C7H4OCl2 in P21 | r2SCAN+rVV10 | theoretical E_g 2.79 eV
K8Rh3O8 in C2/m | HSE06 hybrid DFT | theoretical E_g 0.00 eV